Calculated properties

At the PBEsol level, an atomically thin sheet of Sn3H shows a work function Φ of 4.52 eV. At the PBEsol level, monoclinic ordered Hf0.5Ti0.5 (100) (C2) (14.4 Å film) shows a work function Φ of 3.74 eV.